Calculated properties

| crystal | space group | method | result |
|---|---|---|---|
| perovskite-type CeRh3B | - | PBE | net magnetic moment 0.02 μB/atom |
| lithium manganese antimonide (Li6MnSb3) | I-4m2, tetragonal | PBE | volume 20.3 Å³/atom |
| K4IrO3Te | P42/mmc, tetragonal | r2SCAN | net magnetic moment 0.00 μB/atom |
| MgCuGa intermetallic | P-62m, hexagonal | r2SCAN | density 5.65 g/cm³; cohesive energy 2.98 eV/atom; states at Fermi level 0.28 per eV per atom |